Calculated properties

1. (111)-oriented niobium carbide surface [Fm-3m], step-cut slab, t = 15.5 Å, 2D cell parameters 6.34 Å, 6.34 Å and 60°, on one side, Nb at 1.83 Å inward of the atom nearest the vacuum: r2SCAN meta-GGA (remark: r2SCAN probably overstates the clean faces' magnetism; may depend on the slab's thickness) net Bader charge 1.51 e, closest Nb-C contact 2.073 Å
2. NiSi [Pnma], (100) surface, MnP-type structure, axes b < a < c, 15.3 Å slab, with a stepped cut in a cell of 6.49 × 6.49 Å at 118°, on one of the slab's two faces, for the outermost Si atom: r2SCAN meta-GGA (remark: may depend on the slab's thickness) net Bader charge 0.24 e, closest Si-Ni contact 2.175 Å
3. Si2N2O [Cmc21], (100) surface, sinoite structure, axes c < b < a, 17.8 Å slab, a cut that shares one atomic plane's atoms between the two sides, with O outermost on both sides, reconstructed in a cell of 7.33 × 7.33 Å at 97°, on one of the slab's two faces, for the Si atom 1.22 Å below the outermost atom: r2SCAN meta-GGA (remark: may depend on the slab's thickness; the clean faces are a reconstruction, which may need heat to form; the slab may have begun to change phase, so it may depend on the thickness) net Bader charge 3.09 e, closest Si-O contact 1.688 Å